Computed values

r²SCAN+U run on Ca3ZnFe12Ti16O48 in Cm finished: ΔEf = -2.71 eV per atom
r2SCAN run on ZnGa19Nb4PO40 in P1 finished: ΔEf = -2.18 eV per atom
HSE06 run on Sr2Si3O8 in P-1 finished: ΔEf = -3.05 eV per atom
r²SCAN+rVV10 run on CrSiTe3 in R-3 finished: ΔEf = -0.33 eV per atom
HSE06 run on Bi2PdO4 in P4/ncc finished: ΔEf = -0.97 eV per atom
r2SCAN run on Ca2Si3O8 in P21/c finished: ΔEf = -3.17 eV per atom
r2SCAN run on ordered FeGe0.5Si0.5 in P4/mmm finished: ΔEf = 0.05 eV per atom
r2SCAN run on ZnIn2SnO6 in R3 finished: ΔEf = -1.77 eV per atom
r2SCAN run on CsAlO(TeO3) in Pna21 finished: ΔEf = -2.09 eV per atom
r2SCAN run on CsCuHfS3 in Cmcm finished: ΔEf = -1.49 eV per atom
r2SCAN run on Ba4Zr3TiO12 in P4/mmm finished: ΔEf = -3.54 eV per atom
r²SCAN+U run on CuBO2 in I-42d finished: ΔEf = -1.75 eV per atom
r2SCAN run on Ni3Pt2Te in P4/nmm finished: ΔEf = -0.14 eV per atom
HSE06+D3 run on wurtzite-stannite Li2CdGeS4 finished: ΔEf = -1.00 eV per atom
r2SCAN run on HfNb3Re2B4 in Amm2 finished: ΔEf = -0.77 eV per atom
r2SCAN run on CuSi2P3 in Cc finished: ΔEf = -0.27 eV per atom